First-principles data

1. NbGe2 (P6222), (0001) surface, 6.8 Å film: PBE mean density of states in a window of roughly ±0.2 eV centred on E_F 1.011 states/eV per atom
2. AgCuIn4 (I422), Mg substituting for Ag, 1 in 4: PBEsol mean density of states in a window of roughly ±0.4 eV centred on E_F 0.384 states/eV per atom
3. InO3Sc (R32, no. 155): PBE calculated widest band gap in the vicinity of the Fermi level 2.913 eV, calculated E_LUMO − E_HOMO 2.913 eV
4. Cl6LuY (P-6, no. 174), neutral Cl monovacancy (VCl) (next to 8 Cl, 2 Lu and 1 Y), 24-atom cell, from the pure elements: r2SCAN formation enthalpy 4.3 eV